Simulation summary

dissociation of adsorbed HCOO into adsorbed CO2 and H on Ir(111) by rev-vdW-DF2 -> length of the breaking C-H bond in the transition state 1.39 Å, ν_imag of the transition state (magnitude, slab frozen) 422 1/cm, net Bader charge of the adsorbate at the transition state -0.58 e, ZPE correction to E_a,fwd -0.18 eV
dissociation of adsorbed Cp into adsorbed cyclo[CCHCHCHCH] and an adsorbed H atom on Ru(10-15) by rev-vdW-DF2 -> length of the breaking C-H bond in the transition state 1.52 Å, ν_imag of the transition state (magnitude, slab frozen) 816 1/cm, net Bader charge of the adsorbate at the transition state -0.64 e, ZPE correction to E_a,fwd -0.19 eV
bond-breaking step that turns adsorbed CHOH into adsorbed COH plus hydrogen adatom on Co/Si-terminated CoSi(100) by rev-vdW-DF2 -> length of the breaking C-H bond in the transition state 1.53 Å, ν_imag of the transition state (magnitude, slab frozen) 603 1/cm, net Bader charge of the adsorbate at the transition state -0.78 e, ZPE correction to E_a,fwd -0.12 eV
dissociation of adsorbed CHCHC(CHC)CHCH into adsorbed CHCHC(CHC)CHC and H on Ni(111) by rev-vdW-DF2 -> length of the breaking C-H bond in the transition state 1.72 Å, ν_imag of the transition state (magnitude, slab frozen) 769 1/cm, net Bader charge of the adsorbate at the transition state -1.29 e, ZPE correction to E_a,fwd -0.12 eV
reaction Ni(Me-amd)* → Ni(CH3NC(CH3)NCH2)* + H* on Al/Ni-terminated NiAl(110), Me-amd: N,N'-dimethylacetamidinate by rev-vdW-DF2 -> length of the breaking C-H bond in the transition state 1.58 Å, ν_imag of the transition state (magnitude, slab frozen) 956 1/cm, net Bader charge of the adsorbate at the transition state -1.26 e, ZPE correction to E_a,fwd -0.18 eV
C2H4(a) → CH2CH(a) + H(a) on the Mo(110) surface with a preadsorbed oxygen density of 8.0 atoms/nm², supercell area of 1.12 nm² by rev-vdW-DF2 (remark: the layer rearranges into a higher form than its reference, and a lower one may exist) -> length of the breaking C-H bond in the transition state 1.66 Å, ν_imag of the transition state (magnitude, slab frozen) 939 1/cm, net Bader charge of the adsorbate at the transition state -0.84 e, ZPE correction to E_a,fwd -0.16 eV
the reaction CH3C(CH2)CH2* → tmm* + H* on Si-terminated tetragonal MoSi2(112), tmm: trimethylenemethane by rev-vdW-DF2 -> length of the breaking C-H bond in the transition state 1.49 Å, ν_imag of the transition state (magnitude, slab frozen) 983 1/cm, net Bader charge of the adsorbate at the transition state -1.27 e, ZPE correction to E_a,fwd -0.15 eV
the reaction cyclo[CCCH2CHCHCCHCH]* → cyclo[CCCHCHCCHCHCH]* + H* on Rh(111) by rev-vdW-DF2 -> length of the breaking C-H bond in the transition state 1.48 Å, ν_imag of the transition state (magnitude, slab frozen) 856 1/cm, net Bader charge of the adsorbate at the transition state -0.47 e, ZPE correction to E_a,fwd -0.13 eV
scission of CH2NH2* into CHNH2* and H* on the (100) face of the δ phase of Ni2Si terminated by Ni (axes b < a < c) by rev-vdW-DF2 -> length of the breaking C-H bond in the transition state 1.75 Å, ν_imag of the transition state (magnitude, slab frozen) 584 1/cm, net Bader charge of the adsorbate at the transition state -0.12 e, ZPE correction to E_a,fwd -0.16 eV
the reaction CH3C(CH2)CH3* → CH3C(CH2)CH2* + H* on W(110) by rev-vdW-DF2 -> length of the breaking C-H bond in the transition state 1.47 Å, ν_imag of the transition state (magnitude, slab frozen) 892 1/cm, net Bader charge of the adsorbate at the transition state -0.80 e, ZPE correction to E_a,fwd -0.10 eV
CH2CHCH2(ads) → CH2CHCH(ads) + H(ads) on Si-terminated PtSi(011) (axes b < a < c) by rev-vdW-DF2 -> length of the breaking C-H bond in the transition state 1.41 Å, ν_imag of the transition state (magnitude, slab frozen) 704 1/cm, net Bader charge of the adsorbate at the transition state -0.98 e, ZPE correction to E_a,fwd -0.17 eV
dissociation of adsorbed CHCHCHCCHO into adsorbed CHCHCHCCO and H on Cu(111) by rev-vdW-DF2 -> length of the breaking C-H bond in the transition state 1.75 Å, ν_imag of the transition state (magnitude, slab frozen) 533 1/cm, net Bader charge of the adsorbate at the transition state -0.96 e, ZPE correction to E_a,fwd -0.19 eV
elementary step CH2CHCHC* + * → CHCHCHC* + H* on C54-TiSi2(111) with Si termination by rev-vdW-DF2 -> length of the breaking C-H bond in the transition state 1.56 Å, ν_imag of the transition state (magnitude, slab frozen) 1033 1/cm, net Bader charge of the adsorbate at the transition state -2.80 e, ZPE correction to E_a,fwd -0.19 eV